amorphous HfO2 surface with an OH density of 6.7 nm⁻², (cyclopentadienyl)tris(dimethylamido)hafnium adsorbed on a full inhibitor layer of isopropanol (bound by iPrOH + OH* → C3H7O* + H2O; 5.0 per nm²), 1.19 nm² supercell by HSE06-D3(BJ)//r2SCAN+rVV10 (remark: not checked against measurements; one patch of a glass that a learned potential made) => energy change on adsorption of the intact molecule (negative if bound) -0.81 eV
amorphous Al2O3 surface with an OH density of 7.2 nm⁻², Ge2H6 adsorbed, 1.11 nm² supercell by ωB97M-V//r2SCAN+rVV10 (remark: not checked against measurements; includes a surface proton's move; one patch of a glass that a learned potential made; the slab has a lower form) => energy change on adsorption of the intact molecule (negative if bound) -0.71 eV
bare Cu(111), H2O adsorbed on a full inhibitor layer of acetylacetone (enol) (bound by Hacac → C5H7O2* + ½ H2; 2.7 per nm²), 1.48 nm² cell by r2SCAN+rVV10 (remark: this method missed its lab check on layers' densities and losses; includes a rearrangement of the surface) => energy change on adsorption of the intact molecule (negative if bound) -0.76 eV
pristine (100) surface of TiN, tetrakis(dimethylamido)hafnium adsorbed on a full inhibitor layer of pyridine (bound by pyridine → C5H4N* + ½ H2; 4.5 per nm²), less one molecule per cell,, 1.78 nm² supercell by optB88-vdW//r2SCAN+rVV10 (remark: not checked against measurements; its electronic state is in doubt) => energy change on adsorption of the intact molecule (negative if bound) -0.87 eV
bare Ru(0001), dicarbonyl(cyclopentadienyl)(ethyl)ruthenium adsorbed on a full inhibitor layer of (dimethylamino)trimethylsilane (bound by SiMe3(NMe2) → SiC5H14N* + ½ H2; 1.9 per nm²), 1.57 nm² cell by r2SCAN+rVV10 (remark: not checked against measurements) => energy change on adsorption of the intact molecule (negative if bound) -0.58 eV
amorphous TiO2 with 4.1 OH per nm², tricarbonyl(trimethylenemethane)ruthenium adsorbed on a full inhibitor layer of butanethiol (bound by BuSH + OH* → C4H9S* + H2O; 2.7 per nm²), 1.46 nm² cell by r2SCAN+rVV10 (remark: not checked against measurements; one patch of a glass that a learned potential made) => energy change on adsorption of the intact molecule (negative if bound) -0.76 eV
methyl-terminated amorphous SiO2 with residual OH (2.8 Si-CH3 and 1.4 OH per nm²), a model of SiOCH, (1,3-cyclohexadiene)(p-cymene)ruthenium adsorbed on a full inhibitor layer of (dimethylamino)trimethylsilane (bound by SiMe3(NMe2) + H* → SiC3H9* + C2H7N; 0.7 per nm²), 1.45 nm² supercell by optB88-vdW//r2SCAN+rVV10 (remark: not checked against measurements; one patch of a glass that a learned potential made; the slab may have a lower form) => energy change on adsorption of the intact molecule (negative if bound) -1.12 eV
clean W(110), butanal adsorbed, 1.13 nm² supercell by optB88-vdW//r2SCAN+rVV10 (remark: not checked against measurements) => energy change on adsorption of the intact molecule (negative if bound) -2.26 eV
fully H-covered 4H-SiC(0001) with one adatom on each top Si site, MoOCl4 adsorbed, 0.98 nm² supercell by rev-vdW-DF2//r2SCAN+rVV10 (remark: not checked against measurements; an electron probably moves on adsorption; on the hexagonally stacked one of this polytype's two terraces) => energy change on adsorption of the intact molecule (negative if bound) -0.39 eV
Mo(110)-(2×1)-O (0.5 ML, threefold hollow sites), tetrakis(dimethylamido)hafnium adsorbed, 1.12 nm² supercell by r2SCAN+rVV10 (remark: not checked against measurements; the adsorbed molecule has a nearly broken bond) => energy change on adsorption of the intact molecule (negative if bound) -3.36 eV
amorphous Si3N4 with 4.3 NH2 and 4.3 NH per nm², (1-ethyl-1,4-cyclohexadiene)(ethylbenzene)ruthenium adsorbed on a full inhibitor layer of acetylacetone (enol) (bound by Hacac + NH2* → C5H7O2* + NH3; 3.4 per nm²), 1.16 nm² cell by r2SCAN+rVV10 (remark: not checked against measurements; crowded by its periodic images; one patch of a glass that a learned potential made; the slab has a lower form) => energy change on adsorption of the intact molecule (negative if bound) -0.89 eV
amorphous MoO3 surface bearing 4.1 OH groups per square nanometer, a model of the native oxide on Mo metal, MoO2Cl2 adsorbed on a full inhibitor layer of (dimethylamino)trimethylsilane (bound by SiMe3(NMe2) + H* → SiC3H9* + C2H7N; 2.7 per nm²), less one molecule per cell,, 1.46 nm² supercell by HSE06-D3(BJ)//r2SCAN+rVV10 (remark: not checked against measurements; one patch of a glass that a learned potential made) => energy change on adsorption of the intact molecule (negative if bound) -1.00 eV
amorphous WO3 with 4.1 OH/nm² (model of the native oxide on W), (1,3-cyclohexadiene)(p-cymene)ruthenium adsorbed, 1.46 nm² supercell by rev-vdW-DF2//r2SCAN+rVV10 (remark: not checked against measurements; an electron probably moves on adsorption; one patch of a glass that a learned potential made; the adsorbed molecule is an ion) => energy change on adsorption of the intact molecule (negative if bound) -1.02 eV
clean germanium (100) surface with p(2×2) ordering of buckled dimers, AsH3 adsorbed, 1.28 nm² supercell by rev-vdW-DF2//r2SCAN+rVV10 (remark: this method missed its lab check on desorption) => energy change on adsorption of the intact molecule (negative if bound) -0.62 eV
AlN(0001) with 3/4 ML NH2 and 1/4 ML NH3 on the top-layer Al atoms, tricarbonyl(cycloheptatriene)molybdenum adsorbed, 1.00 nm² supercell by optB88-vdW//r2SCAN+rVV10 (remark: not checked against measurements; the polar slab has an unscreened field) => energy change on adsorption of the intact molecule (negative if bound) -0.82 eV
bare C54-TiSi2(001), MoCl5 adsorbed on a full inhibitor layer of butylphosphonic acid (bound by BuPO3H2 → PC4H10O3* + H*; 3.8 per nm²), 1.57 nm² cell by optB88-vdW//r2SCAN+rVV10 (remark: not checked against measurements; includes a rearrangement of the surface; the adsorbed precursor is ionized, so this holds only at about one per cell; the slab has a lower form) => energy change on adsorption of the intact molecule (negative if bound) -1.89 eV